Calculated properties

Crystal & Space group & Functional & Result \\
\hline
BiAuO2 & P21/m & DD-RSH-CAM with spin-orbit coupling & computed smallest vertical gap relative to the band gap Eg, both from DD-RSH-CAM 0.61 eV \\
V3Sb4 & C2/m & r2SCAN+rVV10 & maximum local magnetic moment 1.91 μ_B; μ0M 0.00 T; absolute value of the spin polarization at EF 0.00 %; energy gain of the FM state over the most stable alternative spin configuration -46 meV per magnetic atom \\
Sc3InS(103) & Pnma & r2SCAN+rVV10 & work function Φ 3.37 eV \\
K2BeSnTe4 & I-42m & HSE & computed energy gap 1.40 eV \\